| formula | symmetry | theory | calculated VBM–CBM gap [eV] |
|---|---|---|---|
| TiSi$_{3}$O$_{8}$ | C222 | PW91 | 2.99 |